DFT results

Formula; Space group; Theory; Remark; Result
PtZnAu2; I4/mmm; DFT-PBEsol; doubtful: the cell and its end members may not have kept one structure; energy of mixing from PtAu3 and PtZn3 in the P4/mmm structure -150.0 meV/atom
In3Ga2Sb5; #160; DFT-r2SCAN; without LO-TO splitting; highest zone-center phonon 213 cm⁻¹
1T-NbSe2; -; GFN1-xTB (tight binding); without LO-TO splitting; highest zone-center phonon 274 cm⁻¹
InB5Sb6; #156; DFT (LDA); doubtful: it includes the strain energy of another functional's geometry; formation energy 0.4 eV per atom
SrCd3O4; Pm-3m; DFT-r2SCAN; without LO-TO splitting; highest zone-center phonon 449 cm⁻¹
PdTl2F6; #225; DFT-r2SCAN; -; volume 17 Å³ per atom
Mg3Y3CuSi2; #189; PET-OMat-S (machine-learned potential); -; lowest optical phonon at the zone centre (negative if imaginary) 121.9 cm⁻¹
MgHfGa2; P4/mmm; DFT-r2SCAN; -; "density 8.165 g/cm³; mean distance to the nearest neighbour 2.883 Å; lattice constant a 4.195 Å; lattice constant c 3.955 Å; mean distance from the Hf site to its 12 nearest neighbours 2.911 Å"